the study of a defect (r2SCAN, along one configuration coordinate) predicts that P on S's site in RbNbO(SO4)2 (Pnma) has a Huang–Rhys parameter S of the defect center of 17.0.